{"compound": "(110) Y₂TeSe surface", "space_group": "P4mm, #99", "system": "11.6 Å thin film", "method": "DFT (PBEsol)", "computed E_gap [eV]": 0.00}
{"compound": "delafossite CoPtO₂", "system": "arsenic incorporated on the cobalt sublattice (As_Co), site fraction 1/7", "method": "TM", "density of states within about 0.4 eV of the Fermi energy [states/eV per atom]": 0.465}
{"compound": "GeSbTe₃", "system": "selenium incorporated on the antimony sublattice (Se_Sb) in a sheet, site fraction 1/8", "method": "r2SCAN+SOC", "density of states within about 0.4 eV of the Fermi energy [states/eV per atom]": 0.437}
{"compound": "Mo₂C", "space_group": "Pnnm, #58", "method": "DFT (PBEsol)", "ΔH_f [eV/atom]": -0.20, "measured": "Mo2C (phase not stated): formation enthalpy -10.9 kcal/mol (298 K)"}
{"compound": "ScNbGe", "space_group": "P4/nmm", "system": "(001) surface, 7.4 Å film", "method": "DFT-LDA", "WF [eV]": 2.88}
{"compound": "La6PtMg2", "space_group": "P-62m", "method": "r2SCAN+SOC", "computed E_gap [eV]": 0.00}
{"compound": "AgPd₃Ca₂Sb₄", "space_group": "P-4m2, #115", "system": "neutral antimony monovacancy (V_Sb) (site 1 of 3), 30-site supercell", "method": "r2SCAN meta-GGA", "average outward movement of the atoms coordinating the defect site [Å]": 0.054, "maximum atomic displacement in the host lattice [Å]": 0.179}
{"compound": "D022 Al₃Ta", "system": "lead incorporated on the aluminum sublattice (Pb_Al) (site 1 of 2), site fraction 1/27", "method": "r2SCAN meta-GGA", "ΔE_sub [eV]": 2.80}
{"compound": "MgTiZn2", "space_group": "P4/mmm", "method": "r2SCAN+D3(BJ)-ATM", "density of states within about 0.4 eV of the Fermi energy [states/eV per atom]": 0.519}
{"compound": "(100) NbSi₂C₃ surface", "space_group": "Imm2, #44", "system": "9.4 Å thin film", "method": "r2SCAN+SOC", "surface energy γ [J m-2]": 1.98}
{"compound": "GaAlNi₈V₂", "space_group": "P-1, #2", "method": "r2SCAN+rVV10", "ΔH_f [eV/atom]": -0.28}
{"compound": "Nb₃Ti₂Ge₃", "space_group": "P6₃/mcm, #193", "system": "zirconium incorporated on the titanium sublattice (Zr_Ti), site fraction 1/8", "method": "DFT (PBEsol)", "ΔE_sub [eV]": 0.52}
{"compound": "GaV₂C MAX phase", "system": "lead incorporated on the gallium sublattice (Pb_Ga), site fraction 1/8", "method": "r2SCAN meta-GGA", "density of states within about 0.4 eV of the Fermi energy [states/eV per atom]": 0.597}
{"compound": "(010) Pb₅S₂SeTe₂ surface", "space_group": "Imm2, #44", "system": "12.4 Å thin film", "method": "HSEsol", "ionization energy [eV]": 4.83}
{"compound": "La5Cu2Bi", "space_group": "I4/mcm", "system": "Pb substituting for Bi, 1 in 4", "method": "HSE06 hybrid DFT", "ΔE_sub [eV]": 0.70}
{"compound": "wolframite-type NiMoO4", "space_group": "P2/c", "system": "C substituting for O (next to 2 Mo and 1 Ni), 1 in 32", "method": "r2SCAN+rVV10", "remark": "not the ground state", "total spin moment m_s of the cell [μB]": 16, "largest atomic spin magnetic moment [μB]": 1.641}
{"compound": "(11-20) NiCoLa₂O₆ surface", "space_group": "R-3, #148", "system": "5.4 Å thin film", "method": "PBEsol+DMFT", "largest lasting magnetic moment of any d shell in the paramagnetic regime [μB]": 3.095, "maximum short-time (τ = 0) d-shell moment [μB]": 3.232}
{"compound": "Ni₃PtFe₃Mn", "space_group": "P4mm, #99", "method": "HSE06 hybrid DFT", "remark": "doubtful: it includes the strain energy of another functional's geometry", "ΔH_f [eV/atom]": -0.28}
{"compound": "FeLaCa₂O₆", "space_group": "R-3, #148", "system": "neutral calcium monovacancy (V_Ca), 40-site supercell", "method": "DD-RSH-CAM", "remark": "not the ground state", "computed occupied-unoccupied gap [eV]": 1.504, "total spin moment m_s of the cell [μB]": 14, "largest atomic spin magnetic moment [μB]": 3.602}
{"compound": "Cu₃FrS₂", "space_group": "P-3m1, #164", "method": "HSE06 hybrid DFT", "computed widest DOS gap near the Fermi level E_F [eV]": 2.899, "computed occupied-unoccupied gap [eV]": 2.899}
{"compound": "Al₃Ga₂P₃Sb₂", "space_group": "Cm, #8", "system": "tin incorporated on the antimony sublattice (Sn_Sb) (site 2 of 2), site fraction 1/6", "method": "HSE06 hybrid DFT", "computed widest DOS gap near the Fermi level E_F [eV]": 0.625, "computed occupied-unoccupied gap [eV]": 0.000}
{"compound": "BaRhPdBi2", "space_group": "P21/m", "method": "DFT (PBEsol)", "V/N [Å3/atom]": 24.9}
{"compound": "Ca4IrO6", "space_group": "R-3c", "system": "Ag substituting for Ca (8-fold site), 1 in 16", "method": "HSE06 hybrid DFT", "computed widest DOS gap near the Fermi level E_F [eV]": 2.109, "computed occupied-unoccupied gap [eV]": 0.066, "total spin moment m_s of the cell [μB]": 5, "largest atomic spin magnetic moment [μB]": 0.761}
{"compound": "(11-20) RuMo₂TiN₄ surface", "space_group": "P-3m1, #164", "system": "7.1 Å thin film", "method": "r2SCAN meta-GGA", "WF [eV]": 4.12}